According to r²SCAN, Ti3CuAl2N [Fd-3m] has an elastic constant (C11) of 330 GPa, an elastic constant (C12) of 79.5 GPa and an elastic constant (C44) of 126 GPa.